Computed values

Compound	Symmetry	Case	Functional	Remark	Result
orthorhombic ZnGeN2 (100) surface	Pna2_1	thickness t = 8.2 Å	PBE	doubtful: it includes the strain energy of another functional's geometry	surface energy 1.57 J/m²
GeSi2N4	Pm	-	PET-MAD-S 1.6 (machine-learned potential)	-	formation energy -0.92 eV per atom
Al2Ga2AsPSb2	Pm	Si_Al center (next to 1 As and 3 Sb), x_Si = 25%	PBE	-	lattice constant a 7.253 Å; lattice constant b 4.183 Å; lattice constant c 7.280 Å; mean distance from the doped site to its 4 nearest neighbours 2.566 Å; change in volume per atom -0.146 %
Ta5Si3	Fmmm	-	PBE	-	density of states within about 0.4 eV of the Fermi level 0.345 states/eV per atom
Al6GaBP8	F-43m	-	PBE	doubtful: it includes the strain energy of another functional's geometry	energy of mixing from Al3GaP4 and Al3BP4 in the P-43m structure 22.87 meV/atom
intermetallic RuIrCo (11-20) surface	P3m1	thickness t = 3.9 Å	LDA	-	mean distance to the nearest neighbour 2.395 Å; distance between the film's outermost nuclei 2.460 Å; shortest distance between two atoms 2.242 Å
intermetallic RhCo (10-10) surface	R-3m	thickness t = 6.0 Å	PBEsol	-	net magnetic moment 1.19 μB per atom
In5P2As3	R3m	(11-20) surface, 6.5 Å film	PBE+D3(BJ)	-	ionization potential 4.93 eV